DFT results

- hexagonal FeCo2 (P-6m2, No. 187), (11-20) slab, 6.1 Å film: r²SCAN work function Φ 4.31 eV
- trigonal In5AlN6 (P3m1, No. 156), neutral N vacancy defect (site 6 of 6), 36-atom cell: PBEsol largest atomic shift in the host crystal 0.166 Å
- NiAs-type NiTe, (11-20) slab, 6.0 Å film: r²SCAN density of electronic states g(E) within roughly 0.4 eV on either side of the Fermi level 0.763 states/eV per atom
- L21 Co2CrSi: r²SCAN total magnetic moment per atom 1.00 μ_B/atom
- tetragonal NaCuSe (P4/nmm, No. 129), (100) slab, 8.1 Å film: SevenNet-l3i5 (machine-learned potential) E_surf 0.29 J/m^2
- orthorhombic PdNiGe2 (Pmc2_1, No. 26), (010) slab, 18.0 Å film: r²SCAN density of electronic states g(E) within roughly 0.2 eV on either side of the Fermi level 0.393 states/eV per atom
- defect chalcopyrite CdAl2Te4: PBEsol+D3(BJ) cell volume per atom 30.0 Å³/atom
- orthorhombic ZnF2 (Pbcn, No. 60), neutral F vacancy defect, 24-atom cell, F-rich: r²SCAN defect formation energy 5.78 eV
- NiAs-type CrTe (P63/mmc), (11-20) surface, 4.1 Å film: WC (remark: doubtful: it includes the strain energy of another functional's geometry) E_surf 0.47 J/m^2
- monoclinic BaCdOSe (Pm, No. 6): LDA (remark: doubtful: it includes the strain energy of another functional's geometry) formation energy per atom -1.61 eV per atom
- monoclinic Sn2Ge2C (Cm, No. 8), (010) slab, 7.9 Å film: PBE EA 4.17 eV
- In6Al, (100)-oriented film, about 12 Å thick, with Sn for the outermost In: PBE calculated band-gap energy 0.00 eV
- rhombohedral Ca3SiO5: PBE lattice parameter a 7.189 Å, c-axis lattice parameter 25.48 Å [experimental value: a = 7.057, c = 24.974 Å (R, single crystal)]
- trigonal InAl2P3 (P3m1, No. 156): PBE calculated largest eigenvalue gap in the neighborhood of the Fermi level 1.335 eV, calculated HOMO-LUMO energy gap ΔE_HL 1.335 eV
- trigonal BaSb2O6 (P-31m, No. 162), neutral O vacancy defect, 27-atom cell: HSE06@PBE calculated largest eigenvalue gap in the neighborhood of the Fermi level 2.542 eV, calculated HOMO-LUMO energy gap ΔE_HL 2.542 eV
- BaClBr (P4/nmm), (100) surface, 4.9 Å film: SCAN valence band maximum below the vacuum level 7.74 eV
- trigonal Sr3HfTi2O9 (P-3m1, No. 164): r²SCAN calculated band-gap energy 2.59 eV
- monoclinic AlIn3Ga4Sb8 (Cm, No. 8): PBEsol E_mix (ref. InGaSb2 and AlGaSb2, both Cm) 3.840 meV atom⁻¹
- zinc blende HgSe, (110) slab, 15.5 Å film: PBE EA 5.16 eV
- orthorhombic Sn3GeO8 (Immm, No. 71), neutral Sn vacancy defect (site 2 of 2), 24-atom cell, from the pure elements: LDA (remark: doubtful: it includes the strain energy of another functional's geometry) defect formation energy 12.74 eV
- Sb2SeTe2 (P1), neutral Te vacancy (site 1 of 4), 30-atom cell, from the pure elements: r²SCAN+D3(BJ) defect formation energy 1.43 eV
- orthorhombic NbMoSe4 (Pmma, No. 51), atomically thin sheet, 2 layers: PBE+D3(BJ) cleavage energy E_cl 0.63 J/m^2
- hexagonal BaSrH3NO6 (P-6, No. 174): PBE (remark: doubtful: the cell and its end members may not have kept one structure) E_mix (ref. Ba2H3NO6 and Sr2H3NO6, both P-62m) 3.122 meV atom⁻¹
- SnSi5 (P3m1): PBE elastic stiffness coefficient c44 45.48 GPa, Poisson's ratio (Hill) 0.221, estimated Vickers hardness (empirical correlation) 7.721 GPa, polycrystalline longitudinal sound velocity 6.738 km s⁻¹, polycrystalline transverse sound velocity 4.030 km s⁻¹, Debye temperature from elastic constants 468.4 K